Q: What does r²SCAN give for Cu2VO7P(010) surface (Cm, #8) (Cu-terminated, with 2 O beneath)?
A: The Cu surface-atom displacement along the outward normal, referenced to the slab center is -0.81 angstrom.

Task: estimate the r²SCAN+rVV10 result for the point defect V_O⁰ in zinc tungsten oxide (C2/c, #15) (Wyckoff site 8f, x = 0.23, y = 0.46, z = 0.26, O-rich chemical potential).
Answer: energy of formation 5.12 eV